First-principles data

The 24 In atoms in melt-quenched amorphous InGaZnO4 (quench rate 270 K/ps) (defect-free, quenched sample 7) was studied in r2SCAN with semicore states (remark: such values missed their lab check, which had only other elements; a learned potential made the glass), where its mean absolute ¹¹⁵In quadrupolar coupling constant C_Q over all sites equals 225 MHz, its average absolute ¹¹⁵In NQCC (C_Q) across the 9 sites bonded to 5 O atoms equals 250 MHz and its average absolute ¹¹⁵In NQCC (C_Q) across the 13 sites bonded to 6 O atoms equals 207 MHz.